compound, symmetry, theory, result, observed
Zn₃Cs₂TeS₃, Cc, HSE06, calculated least direct gap 3.42 eV, -
CsP₂N₃F₂, Pmn2₁, HSE06, calculated least direct gap 5.05 eV, -
As₂PoTe₂, C2/m, HSE06, calculated least direct gap 0.66 eV, -
cesium tetrachlorochromate(II), I4₁md, PBE, calculated least direct gap 1.49 eV, -
CuLu₂TlS₄, P2/m, HSE06, calculated least direct gap 1.95 eV, -
TiSi₂S₄Cl₃, Pmma, r²SCAN, calculated least direct gap 0.67 eV, -
thallium bismuth sulfide, R3̄m, r²SCAN, calculated least direct gap 0.72 eV, band gap = 0.4 eV
rubidium cadmium bromide, Pnma, HSEsol, calculated least direct gap 4.17 eV; density 4.71 g/cm³; energy above competing phases -12 meV/atom, density = 4.68 g/cm³ (NH4CdCl3 type)